We ran DFT-PBEsol on orthorhombic C2N5Nb6Ti (Imm2, no. 44) and found that its theoretical band gap is 0.00 eV.
When tetragonal Fe2MnPdPt2 (P4mm, no. 99) (constrained to the MnFe2PdNi2 lattice) is calculated with DFT-r2SCAN, the mean distance to the nearest neighbour is 2.562 Å and the mean distance from the Pt site to its 12 nearest neighbours is 2.606 Å.
When RhSeBr (P3m1) (on the lattice of RhTeBr) is calculated with PBEsol+DMFT, the largest lasting moment of a d shell in the paramagnet is 0.029 μB and the largest instantaneous moment of a d shell is 1.190 μB.
We ran r2SCAN+D3(BJ) on rhombohedral As4Te3 (R-3m, no. 166) ((0001)-plane biaxial strain: -2.4%) and found that its lattice constant a is 3.891 Å, its lattice constant c is 40.62 Å, its density is 6.385 g/cm³, its mean distance to the nearest neighbour is 2.747 Å, its shortest distance from As to its first shell of neighbours is 2.574 Å and its longest distance from As to its first shell of neighbours is 2.944 Å.